Computed values

| Crystal | Space group | Theory | Result |
|---|---|---|---|
| PuPb2KBr8 | P2/m, No. 10 | r2SCAN+U | magnetisation 0.13 T |
| Rh9NiCr2 | P4/mmm, No. 123 | r²SCAN | states at the Fermi level 0.91 per eV per atom |
| AgY6Se4 | Cmcm, No. 63 | r2SCAN+rVV10 | volume 25 Å³ per atom |
| URbCl5 | C2/c, No. 15 | r2SCAN+U | mean Bader charge (Rb) 0.90 e; mean Bader charge (U) 2.44 e; mean Bader charge (Cl) -0.67 e |
| C17H12F3NO2 | P-1 | r2SCAN+rVV10 | formation energy -0.3 eV per atom |
| Al8Fe4Sm | I4/mmm, No. 139 | r²SCAN | colour CIELAB (L*) 75; colour CIELAB (a*) 4; colour CIELAB (b*) 1; colour CIELAB (C*) 4 |
| BiPd15Mg4 | P4/mmm, No. 123 | r²SCAN | volume 16 Å³ per atom |
| AuCsBrCl2 | I4/mmm, No. 139 | r2SCAN+rVV10 | field gradient Vzz (Cs) 1.50 ×10²¹ V/m²; field gradient's asymmetry (Cs) 0.00; quadrupole coupling size (Cs) 0.124 MHz; highest NQR line (Cs) 0.027 MHz; field gradient Vzz (Br) 39.3 ×10²¹ V/m²; field gradient's asymmetry (Br) 0.00 |
| NiFeTa4O12 | Cmmm | r2SCAN+U | mean spins with what they induce (Ni) 2 μB; mean spins with what they induce (Fe) 4 μB |
| Y3PO3 | C2/m, No. 12 | r²SCAN | electron density of states mass 3.2 m_e; effective density of conduction states at 300 K 1.4e+20 per cm³; distance to the next conduction band 0.09 eV; hole mass 0.45 m_e; hole density of states mass 2.0 m_e; effective density of valence states at 300 K 7e+19 per cm³ |
| hexagonal InSc3 | - | r²SCAN | electrons per atom (filled shells, Sc 3d) 1.8; band centre from the Fermi level (filled shells, Sc 3d) -1.09 eV; electrons per atom (filled shells, In 5s) 1.2; band centre from the Fermi level (filled shells, In 5s) -5.89 eV; electrons per atom (filled shells, In 5p) 2.9; band centre from the Fermi level (filled shells, In 5p) -1.91 eV |
| Pd3ScY6 | Cmc2_1, No. 36 | r²SCAN | electrons per atom (filled shells, Y 4d) 2.0; band centre from the Fermi level (filled shells, Y 4d) -1.54 eV; electrons per atom (filled shells, Sc 3d) 1.6; band centre from the Fermi level (filled shells, Sc 3d) -1.04 eV; electrons per atom (filled shells, Pd 4d) 9.2; band centre from the Fermi level (filled shells, Pd 4d) -3.72 eV |